DFT results

Task: estimate the DFT-r2SCAN result for La2Rh4P3 in I-4m2.
Answer: magnetic moment 0.0 μB per atom

Task: estimate the DFT-r2SCAN result for the (111) pyrochlore lutetium hafnate surface in Fd-3m.
Answer: surface energy 1.0 J/m²

Q: What does revTPSS give for TaW5 in Cmmm?
A: The magnetic moment is 0.0 μB per atom.

Q: What does the study of adsorption in HSE06+D4 (starting from r2SCAN's structures) give for the (010) surface of Cu2HgSiSeS3 in Cm (remark: at this coverage)?
A: The adsorption energy of H by HSE06+D4 is 0.43 eV.

Q: What does DFT-r2SCAN give for the dilute limit of Cd doping in Zr3Ru4Ga in P4/mmm?
A: The heat of solution of Cd is 0.21 eV, the heat of solution of Cd at saturation is 0.21 eV and the change of volume by one atom of Cd is -4.1 Å³.

Task: estimate the r2SCAN+rVV10 result for δ-YH2 in Fm-3m.
Answer: computed band gap 0.0 eV

Task: estimate the DFT-r2SCAN result for LaAg2Bi2 in Cmcm.
Answer: volume 26 Å³ per atom

Q: What does DFT-HSE06 give for CuAlTeSe in I212121?
A: The computed least direct gap is 1.88 eV, the computed band gap with spin-orbit coupling is 1.74 eV, the density is 4.98 g/cm³ and the energy above competing phases is 24 meV/atom.